Calculated properties

Sc4P2Se3 in C2/m | PBEsol | calculated direct gap E$_{g}$,dir 0.624 eV
ordered In$_{0.5}$Al$_{0.5}$Te in Cm, no. 8, +3% axial strain along [100] at fixed cross-section | GAM (remark: doubtful: it relaxed to a cell whose proportions differ from the given one's by over 8%) | E(ε) − E(0) 3.068 meV/atom | uniaxial stress (tension positive) 0.879 GPa